DFT results

We ran r2SCAN, under hydrostatic pressure on V7Mn8Si (space group Pm-3m) and found that its bulk modulus under hydrostatic pressure is 95 GPa.

We ran r2SCAN+rVV10, under hydrostatic pressure on KFr2Sb (space group F-43m) and found that its bulk modulus under hydrostatic pressure is 14 GPa.

When Rb3OI (space group Pm-3m) is calculated with r2SCAN, under hydrostatic pressure, the bulk modulus under hydrostatic pressure is 19 GPa.

When infinite-layer NiNdO2 is calculated with r2SCAN, under hydrostatic pressure, the bulk modulus under hydrostatic pressure is 165 GPa.

We ran r2SCAN+U, under hydrostatic pressure on VMg3O4 (space group P2/c) and found that its bulk modulus under hydrostatic pressure is 171 GPa.

We ran r2SCAN, under hydrostatic pressure on CrTiB3 (space group Cmcm) and found that its bulk modulus under hydrostatic pressure is 201 GPa.

We ran r2SCAN, under hydrostatic pressure on K3Ni3GeTa3O17 (space group P3m1) and found that its bulk modulus under hydrostatic pressure is 196 GPa.